Calculated properties

Calculations on AlGaSSe2 (Cm) with PET-MAD-S 1.6+D3(BJ) (machine-learned potential) yield an average volume per atom of 21.9 Å^3/atom.
Calculations on Ba2 Cu3 S5 (Cmmm, No. 65) (+3% biaxial strain in the (001) plane) with HSE06 hybrid DFT yield an average volume per atom of 25.4 Å^3/atom.